compound, functional, remark, ΔE_rxn (species adsorbed separately) [eV]
AlHBr* dissociation to AlH* + Br* at the (110) surface of tungsten, RPBE//rev-vdW-DF2, this method puts whole depositions too far uphill, 0.24
COOH* dissociation to CO2* + H* at the (111) surface of platinum, RPBE//rev-vdW-DF2, not checked against measurements, -0.40